Computed values

compound & space group & method & calculated Eg (direct) [eV] \\
\hline
lanthanum zinc nickel oxide (La2ZnNiO6) & No. 148 & HSE & 2.769 \\
Cd4MgSeTe4 & I-4m2 & HSE & 1.712 \\